When Ba4Sr4PbFe4Hf2O16Br6 [P2/m] is calculated with hybrid DFT (HSE06) (remark: without spin-orbit coupling), the complexity factor of the holes in HSE06 is 2.2, the hole mass in HSE06, in the lightest direction is 0.95 mₑ, the least vertical distance from the holes' band to the next, near its edge, in HSE06 is 0.09 eV, the assured complexity factor of the holes in HSE06 is 2.2 and the assured density-of-states mass of the holes in HSE06 is 2.48 mₑ. When Mg2VO3 [C2/m] is calculated with r²SCAN+U, the density is 4.28 g/cm³ and the energy above competing phases is 0 meV/atom. When a (0 1 1)-oriented surface of ordered Sn2SiSe1.5S2.5 [P1] is calculated with r²SCAN+rVV10, the surface energy is 0.3 J/m2. We ran DFT (r2SCAN) on In2Ga3O7 [P63/mmc] and found that its formation energy is -1.8 eV/atom. When BiSnSbO6 [P312] is calculated with DFT (r2SCAN), the net magnetic moment is 0.0 μB/atom. When Zr3Nb2Ir3 [P63/mcm] is calculated with r²SCAN with the coupling to phonons, the Sommerfeld coefficient γ in r2SCAN is 23.58 mJ/(mol K²). We ran DFT (r2SCAN) on TiCo4In11 [P2/m] and found that its bulk modulus is 84 GPa. When a (1 1 0)-oriented surface of PtGeSe [P213] is calculated with r²SCAN+rVV10, the surface energy is 1.5 J/m2.